Computed values

With r2SCAN+rVV10, we obtain for a Mn adatom on Ta(100) (remark: this method missed its lab check on barriers; functionals disagree on its spin) a hopping diffusion barrier in the easiest direction of 1.099 eV.

With HSE06//r2SCAN+rVV10, we obtain for a single Si adatom on Si(100)-(2×1), with one H on each dimer atom (remark: the same calculation in r2SCAN+rVV10 missed its lab check on barriers; the adatom is metastable, as it's lower once it enters or rearranges the surface; it may sink or react before it hops; it has partly or wholly broken a bond of the surface) a hopping diffusion barrier in the easiest direction of 1.084 eV and a hopping diffusion barrier in the second easiest direction of 1.295 eV.

Calculations on a Cr adatom on Ag(111) with r2SCAN+rVV10 (remark: this method missed its lab check on barriers) yield a hopping diffusion barrier in the easiest direction of 0.042 eV.

With RPBE, we obtain for an Y adatom on Rh(110) (remark: the same calculation in r2SCAN+rVV10 missed its lab check on barriers) a hopping diffusion barrier in the easiest direction of 0.088 eV, a hopping diffusion barrier in the second easiest direction of 1.112 eV and a barrier for exchange with a surface atom of 0.536 eV.

With PBEsol, we obtain for a Sn adatom on Au(111) (remark: the same calculation in r2SCAN+rVV10 missed its lab check on barriers) a hopping diffusion barrier in the easiest direction of 0.123 eV and a barrier for exchange with a surface atom of 0.716 eV.

Calculations on a single Pt adatom on bare MgO(100) with PBEsol (remark: the same calculation in r2SCAN+rVV10 missed its lab check on barriers) yield a hopping diffusion barrier in the easiest direction of 1.009 eV.

Calculations on a Sn adatom on Pt(100) with PBEsol (remark: the same calculation in r2SCAN+rVV10 missed its lab check on barriers) yield a hopping diffusion barrier in the easiest direction of 0.853 eV and a barrier for exchange with a surface atom of 0.809 eV.

With PBEsol, we obtain for one adsorbed W atom on a (111)-oriented Al substrate compressed by 1.5% along both in-plane directions (remark: not checked against measurements; the adatom is metastable, as it's lower once it enters or rearranges the surface) a hopping diffusion barrier in the easiest direction of 0.131 eV and a barrier for exchange with a surface atom of 0.655 eV.

With rev-vdW-DF2, we obtain for single-atom Re on H-saturated diamond(111) (one H per top-layer C) (remark: the same calculation in r2SCAN+rVV10 missed its lab check on barriers; it may desorb before it hops; the adatom is metastable, as it's lower once it enters or rearranges the surface; it may sink or react before it hops; it has partly or wholly broken a bond of the surface; assumes that the spin changes freely along the path) a hopping diffusion barrier in the easiest direction of 0.863 eV.